Simulation summary

Formula & Symmetry & Functional & B$_0$ [GPa] & experimental value \\
\hline
W$_3$Ag & P2/m & DFT (PBE) & 236 & - \\
Pb2Bi & P63/mmc & PET-OMAD-S (machine-learned potential) & 45 & - \\
BN (boron nitride) & F$\bar{4}$3m & DFT-LDA & 406 & bulk modulus 400 GPa (zinc blende, 300 K) \\
Sn$_2$Si$_4$C$_5$Ge & Pm & PET-OMAD-S (machine-learned potential) & 146 & - \\
TiTaMoCo$_9$ & P4mm & MACE-MPA-0 (machine-learned potential) & 215 & - \\
cubic perovskite magnesium metastannate & - & DFT (PBE) & 155 & - \\
B2NP & P-6m2 & rev-vdW-DF2 & 91 & - \\
SnPbSSe & R3m & MACE-MPA-0 (machine-learned potential) & 45 & - \\